1. amorphous InGaZnO_x (In/Ga/Zn molar ratio 2/1/1), O atom (bonded to 3 In and 1 Zn; 2.41 Å from the defect) at an O vacancy holding one H (charge -1; as H on metal; the missing O was bonded to 3 In and 1 Zn; nearest metals Zn at 1.8 Å, In at 2.2 Å, In at 2.7 Å, In at 2.8 Å and In at 3.4 Å): r²SCAN (remark: such values missed their lab check; a learned potential made the glass; it may ionize in a larger cell; metals trap two of the electrons, and in HSE06 such forms are almost never as stable as charge +1) ¹⁷O NMR quadrupolar coupling parameter C_Q -2.90 MHz, EFG asymmetry parameter η 0.43
2. amorphous InGaZnO_x (In/Ga/Zn molar ratio 5/1/3), O atom (bonded to 1 In, 1 Ga and 2 Zn; 2.52 Å from the defect) at an O vacancy (charge 0; the missing O was bonded to 2 In, 1 Ga and 1 Zn; nearest metals In at 1.6 Å, In at 2.0 Å, Zn at 2.5 Å, Ga at 2.8 Å and Zn at 3.6 Å): r²SCAN (remark: such values missed their lab check; a learned potential made the glass; the sign means little, as η is near 1) ¹⁷O NMR quadrupolar coupling parameter C_Q 2.91 MHz, EFG asymmetry parameter η 0.96
3. amorphous InGaZnO_x (In/Ga/Zn molar ratio 1/1/2), O atom (bonded to 2 Ga and 1 Zn at 1.84 to 2.04 Å), quenched sample no. 3, free of defects: r2SCAN with semicore states (remark: such values missed their lab check; a learned potential made the glass) ¹⁷O NMR quadrupolar coupling parameter C_Q 5.02 MHz
4. amorphous InGaZnO4 (cooled at 3 K/ps), O atom (bonded to 3 In; to 3 In and 1 Ga without the defect; 2.63 Å from the defect) at an O vacancy (charge +2; the missing O was bonded to 1 In, 1 Ga and 1 Zn; nearest metals Zn at 2.2 Å, Ga at 2.5 Å, In at 2.7 Å, Ga at 3.2 Å and In at 3.4 Å): r²SCAN (remark: such values missed their lab check; a learned potential made the glass) ¹⁷O NMR quadrupolar coupling parameter C_Q 4.20 MHz, EFG asymmetry parameter η 0.57
5. amorphous InGaZnO_x (In/Ga/Zn molar ratio 4/2/3), O atom (bonded to 2 In and 1 Zn; 3.14 Å from the defect) at an O vacancy holding one H (charge -1; as H on metal; the missing O was bonded to 1 In, 1 Ga and 1 Zn; nearest metals Ga at 1.4 Å, In at 1.8 Å, Zn at 2.2 Å, In at 3.2 Å and Zn at 3.3 Å): LAK on r2SCAN geometries (remark: such values missed their lab check; a learned potential made the glass; it may ionize in a larger cell; metals trap two of the electrons, and in HSE06 such forms are almost never as stable as charge +1) ¹⁷O NMR quadrupolar coupling parameter C_Q 4.44 MHz
6. amorphous InGaZnO_x (In/Ga/Zn molar ratio 2/1/2), O atom (bonded to 2 In, 1 Ga and 1 Zn at 1.92 to 2.23 Å), quenched sample no. 3, free of defects: r²SCAN (remark: such values missed their lab check; a learned potential made the glass; the sign means little, as η is near 1) ¹⁷O NMR quadrupolar coupling parameter C_Q -1.86 MHz, EFG asymmetry parameter η 0.98
7. amorphous InGaZnO_x (In/Ga/Zn molar ratio 1/4/1), O atom (neighbours Ga at 1.86 Å (which has 4 O), Ga at 2.02 Å (6 O), Ga at 2.13 Å (5 O), Ga at 2.20 Å (4 O); 2.82 Å from the defect) at an O vacancy holding two H (charge 0; as two H on metals; the missing O was bonded to 1 In and 2 Ga; nearest metals Ga at 2.1 Å, Ga at 2.4 Å, In at 2.5 Å, Ga at 2.9 Å and Ga at 3.3 Å): HSE06 on r2SCAN geometries (remark: such values missed their lab check; a learned potential made the glass; the sign means little, as η is near 1) ¹⁷O NMR quadrupolar coupling parameter C_Q -3.54 MHz, EFG asymmetry parameter η 0.98
8. amorphous InGaZnO_x (In/Ga/Zn molar ratio 3/2/1), O atom (of a hydroxyl; neighbours In at 2.15 Å (which has 6 O), In at 2.19 Å (5 O), Zn at 2.42 Å (5 O); H at 0.985 Å; 0.98 Å from the defect) at interstitial H (charge +1; as a hydroxyl; nearest metals In at 2.4 Å, In at 2.6 Å, Ga at 2.6 Å, Ga at 2.6 Å and Zn at 2.7 Å): HSE06 on r2SCAN geometries (remark: such values missed their lab check; a learned potential made the glass) ¹⁷O NMR quadrupolar coupling parameter C_Q -4.94 MHz, EFG asymmetry parameter η 0.79
9. amorphous oxide of In and Ga in the atomic ratio 3:1, O atom (bonded to 4 In; 3.80 Å from the defect) at interstitial H (charge +1; as a hydroxyl; nearest metals In at 2.7 Å, In at 2.8 Å, In at 2.8 Å, In at 3.0 Å and In at 3.0 Å): LAK on r2SCAN geometries (remark: such values missed their lab check; a learned potential made the glass; includes a lasting rearrangement of the glass) ¹⁷O NMR quadrupolar coupling parameter C_Q -2.71 MHz
10. amorphous InGaZnO_x (In/Ga/Zn molar ratio 5/1/6), O atom (bonded to 2 In and 2 Zn; to 3 In and 1 Zn without the defect; 2.24 Å from the defect) at an O vacancy (charge +2; the missing O was bonded to 2 In and 2 Zn; nearest metals Zn at 2.0 Å, Zn at 2.4 Å, In at 2.4 Å, In at 2.7 Å and Zn at 3.0 Å): LAK on r2SCAN geometries (remark: such values missed their lab check; a learned potential made the glass) ¹⁷O NMR quadrupolar coupling parameter C_Q 1.71 MHz
11. amorphous InGaZnO_x (In/Ga/Zn molar ratio 2/2/1), O atom (bonded to 1 In and 2 Ga; 3.12 Å from the defect) at interstitial H (charge +1; as a hydroxyl; nearest metals Ga at 2.4 Å, In at 2.6 Å, In at 2.7 Å, In at 3.0 Å and Ga at 3.3 Å): HSE06 on r2SCAN geometries (remark: such values missed their lab check; a learned potential made the glass; includes a lasting rearrangement of the glass) ¹⁷O NMR quadrupolar coupling parameter C_Q 5.64 MHz
12. amorphous InGaZnO_x (In/Ga/Zn molar ratio 1/2/1), O atom (bonded to 2 Ga and 1 Zn; 2.54 Å from the defect) at an O vacancy holding one H (charge +1; as H on metal; the missing O was bonded to 3 Ga; nearest metals Ga at 1.9 Å, Ga at 2.3 Å, Ga at 2.3 Å, Zn at 2.5 Å and Ga at 3.4 Å): LAK on r2SCAN geometries (remark: such values missed their lab check; a learned potential made the glass) ¹⁷O NMR quadrupolar coupling parameter C_Q 4.98 MHz
13. amorphous oxide of Ga and Zn in the atomic ratio 1:1, O atom (bonded to 2 Ga and 2 Zn; 3.57 Å from the defect) at interstitial H (charge +1; as a hydroxyl; nearest metals Zn at 2.4 Å, Zn at 2.4 Å, Zn at 2.5 Å, Ga at 2.6 Å and Ga at 2.7 Å): LAK on r2SCAN geometries (remark: such values missed their lab check; a learned potential made the glass; includes a lasting rearrangement of the glass) ¹⁷O NMR quadrupolar coupling parameter C_Q 3.45 MHz
14. amorphous oxide of In and Ga in the atomic ratio 1:5, O atom (of a hydroxyl; neighbours Ga at 1.90 Å (which has 4 O), Ga at 1.93 Å (5 O); H at 0.997 Å; 1.0 Å from the defect) at an O vacancy holding two H (charge +2; as one H on metal and a hydroxyl; the missing O was bonded to 1 In and 3 Ga; nearest metals Ga at 1.9 Å, Ga at 2.2 Å, Ga at 2.3 Å, In at 2.5 Å and Ga at 3.6 Å): LAK on r2SCAN geometries (remark: such values missed their lab check; a learned potential made the glass) ¹⁷O NMR quadrupolar coupling parameter C_Q 6.79 MHz, EFG asymmetry parameter η 0.55
15. amorphous InGaZnO_x (In/Ga/Zn molar ratio 4/1/1), O atom (bonded to 4 In at 2.10 to 2.24 Å), quenched sample no. 2, free of defects: r2SCAN with semicore states (remark: such values missed their lab check; a learned potential made the glass) ¹⁷O NMR quadrupolar coupling parameter C_Q -1.94 MHz
16. amorphous oxide of In and Ga in the atomic ratio 2:1, O atom (bonded to 3 In; 2.71 Å from the defect) at interstitial H (charge -1; as H on metal; nearest metals In at 1.9 Å, In at 2.0 Å, In at 2.4 Å, Ga at 2.7 Å and Ga at 3.2 Å): LAK on r2SCAN geometries (remark: such values missed their lab check; a learned potential made the glass; usually not the lowest form at this charge) ¹⁷O NMR quadrupolar coupling parameter C_Q 2.06 MHz